Simulation summary

Compound & Space group & Case & Theory & Drude plasma frequency [eV] \\
\hline
HfNb$_2$S$_9$ (hafnium niobium sulfide) & No. 11 & wavelength: 633, thickness: 10 & r²SCAN, from the optical spectrum & 4.20 \\